First-principles data

AlN(10$\bar{1}$0), outermost Al atoms each bonded to one NH$_2$, outermost N atoms each bonded to one H, reaction N-H* + AlCl3 → N-AlCl2* + HCl (first ligand exchange), cell cross-section 0.93 nm² parallel to the surface / r2SCAN+rVV10 (remark: this method missed its lab check on barriers; the path ends above the lowest product, and the step's own rise may be far lower) / overall energy barrier including desorption (largest rise from any state to a later one) 1.47 eV
wurtzite gallium(III) nitride, Au in an interstitial position, charge 0, spin 1/2, about C1 symmetry, nucleus: N with 4 Ga at 1.91 to 1.97 Å, 1.91 Å from the atom with the most spin / DD-PBE0 on HSE06 geometries / isotropic hyperfine parameter A$_{iso}$ of ¹⁴N 31.4 MHz / ¹⁴N dipolar HFCC A$_{dip}$ (A∥ = A$_{iso}$ + 2A_dip) 4.33 MHz / ¹⁴N quadrupole coupling constant e²qQ/h -1.15 MHz / spin density integrated over the atom's Voronoi cell 0.086 electrons
HfO$_2$ (hafnia), recoiling O atom, baddeleyite structure, monoclinic angle β = 99°, a < b < c, 0 K, cell size 192 atoms, knock-on atom 3-coordinated by hafnium, initial kinetic energy 27.1 eV, directed about 3° from [100] and 34° from one of its outward bond vectors, recoil axis offset 1.1 Å from the oxygen atom 2.8 Å ahead, single simulation / r2SCAN molecular dynamics / instantaneous KE of the primary recoil (t = 2.49 fs) 24.97 eV / instantaneous KE of the primary recoil (t = 3.74 fs) 21.99 eV / instantaneous KE of the primary recoil (t = 5.69 fs) 16.45 eV / instantaneous KE of the primary recoil (t = 8.66 fs) 15.48 eV / instantaneous KE of the primary recoil (t = 12.74 fs) 15.21 eV / instantaneous KE of the primary recoil (t = 18.56 fs) 13.14 eV
zinc-blende ZnS(110), with one H2S for each top Zn, a third of them split into SH and H, band of the Mo-O stretch of O bonded to Mo (the lower in wavenumber of 2 such; one mode per cell) at the reacting site after the step S-H* + MoO2Cl2 → S-MoO2Cl* + HCl, 1.2 nm² cell / PBEsol (remark: the product may have lower forms) / bond length averaged over the stretching bonds 1.718 angstrom
amorphous oxide with a metal composition of In:Ga:Zn = 2:1:2, In atom (with a share of the trapped electrons; neighbours O at 2.14, 2.15, 2.20 and 2.34 Å; nearest metal Ga at 2.69 Å; 1.87 Å from the defect) at an O vacancy with one H 3.2 Å away (charge -1; as H on metal; the missing O was bonded to 1 In, 1 Ga and 2 Zn; the metals nearest to the vacant site are Ga at 1.5 Å, In at 1.9 Å, Zn at 2.2 Å, In at 3.0 Å and In at 3.6 Å) / LAK ΔSCF on r2SCAN geometries (remark: not checked against measurements; a learned potential made the glass; metals trap two of the electrons, and in HSE06 such forms are almost never as stable as charge +1; without the cell's charged background, about 0.2 eV higher per unit of positive charge) / core-electron binding energy shift ΔCEBE of In 3d from the In mean in the defect-free film -0.23 eV
bare (001) surface of C54-TiSi$_2$, Cl atom (bonded to W, and to Ti of the surface; one of 4 alike) of intact adsorbed WCl5, coverage = 0.64/nm2 / RPBE ΔSCF on r2SCAN+rVV10 geometries (remark: its lab check passed, but had no case like this; the thin slab distorts; the surface is metastable, as it has a lower form; at best metastable, as a reacted form is lower) / Cl 2p3/2 binding energy (referenced to the Fermi level, calibrated to one measured line) 198.70 eV
amorphous oxide with a metal composition of In:Ga:Zn = 1:3:6, In atom (bonded to 6 O; 3.71 Å from the defect) at interstitial H (charge +1; as a hydroxyl; nearest metals Zn at 2.4 Å, Zn at 2.4 Å, Zn at 2.5 Å, Ga at 2.6 Å and Zn at 2.6 Å) / HSE06 on r2SCAN geometries (remark: such values missed their lab check, which had only other elements; a learned potential made the glass) / ¹¹⁵In C_Q -309 MHz
amorphous In-Zn oxide (In:Zn = 5:1), O atom (bonded to 3 In and 1 Zn; 2.70 Å from the defect) at an O vacancy holding one H (charge -1; as H on metal; the missing O was bonded to 4 In; nearest metals In at 2.0 Å, In at 2.2 Å, In at 2.3 Å, In at 2.4 Å and Zn at 3.3 Å) / r2SCAN (remark: such values missed their lab check; a learned potential made the glass; it may ionize in a larger cell; metals trap two of the electrons, and in HSE06 such forms are almost never as stable as charge +1; the sign means little, as η is near 1) / ¹⁷O QCC (C_Q) 2.00 MHz / asymmetry parameter of the nuclear quadrupole interaction 0.92
the reaction CCHCHCHCHC* → CCHCHCCHC* + H* on Al/Ru-terminated RuAl(110) / harmonic transition-state theory on rev-vdW-DF2 (remark: this method missed its lab check on barriers) / log₁₀ of the forward rate constant k$_f$ (s⁻¹) at 200 °C 6.7 / log₁₀ of the forward rate constant k$_f$ (s⁻¹) at 300 °C 7.9 / log₁₀ of the forward rate constant k$_f$ (s⁻¹) at 400 °C 8.7 / log10 of the reverse reaction rate per site in s⁻¹ at unit coverages and 300 °C 7.5
Cu2O (space group Pn-3m), Na on Cu's site next to Na on Cu's site, charge 0, atom: O with 3 Cu at 1.83 to 1.86 Å and 2 Na at 2.20 to 2.41 Å, 1.8 Å from the defect / PBEsol ΔSCF on r2SCAN geometries (remark: such values missed their lab check) / O 1s core-level shift relative to the perfect crystal -0.65 eV
La$_2$Si$_2$O$_7$ with an amorphous structure, reaction Si-O + H2S → Si-SH + H-O of one molecule with one Si-O bond, at one 1.58 Å bond picked for a low product, with the attacked Si bonded to 4 O, and the leaving O to 1 Si and 2 La at angles of 103° and 147° to the bond, before the molecule comes / r2SCAN+rVV10 (remark: a learned potential made the glass) / net Bader charge of the silicon atom under attack 3.21 e / Bader charge of the leaving oxygen -1.54 e
W_Hf near the a-HfO$_2$/monolayer WSe$_2$ interface, 5.9 Å deep in the a-HfO$_2$ layer measured from interface 1, bonded to 7 O / HSE06+D3(BJ) (remark: one site in one model; not converged with the cell's size; this method missed its lab check) / effective U for charge state 0 1.50 eV
reaction C2* → 2 C* on Al/Co-terminated CoAl(110) precovered with 14.3 Al per nm², 0.91 nm² of surface per periodic cell / r2SCAN+rVV10//rev-vdW-DF2 (remark: the same calculation in rev-vdW-DF2 missed its lab check on clean surfaces' barriers; the barrier may be too high, as the path starts above the reactants' lowest state; the surface itself rearranges; the slab's lower magnetic state isn't used) / ΔE$_a$,app (covered − clean), with gas-phase reference states 0.46 eV
Ag-for-Al substitution at the Σ5 (310)[001] symmetric tilt grain boundary in RhAl of CsCl type, most energetically favourable site, 1 impurity atom per 0.84 nm² / r2SCAN / nearest Rh neighbor distance of the Ag solute 2.75 angstrom / nearest Al neighbor distance of the Ag solute 2.86 angstrom / Ag solute Voronoi volume 16.5 Å³
4H-SiC (space group P63mc), B on Si's site next to Mg on Si's site, in its lowest form at each charge / HSE06 (remark: the spin is unsure; not checked against measurements) / formation energy relative to the unstrained crystal at -1.5% hydrostatic volume strain, charge -1, Fermi energy at the valence band edge 18 meV / formation energy relative to the unstrained crystal at +1.5% hydrostatic volume strain, charge -1, Fermi energy at the valence band edge -23 meV / formation energy at -2% (001) biaxial strain relative to the unstrained crystal, charge state -1, Fermi level at the valence band maximum -162 meV / formation energy at +2% (001) biaxial strain relative to the unstrained crystal, charge state -1, Fermi level at the valence band maximum -142 meV / ΔE$_{form}$ (-1% strain, uniaxial stress ∥ [100], q = -1, E$_F$ at VBM, most stable orientation) -102 meV / ΔE$_{form}$ (+1% strain, uniaxial stress ∥ [100], q = -1, E$_F$ at VBM, most stable orientation) -53 meV
ZrSi$_2$ (zirconium disilicide) (space group Cmcm), Co diffusion via vacancies, replacing Zr, paired with a vacancy on the Zr sublattice, axis lengths c < a < b / optB86b-vdW on r2SCAN geometries (remark: not checked against measurements) / binding energy of the solute–vacancy pair (positive values mean binding) 0.66 eV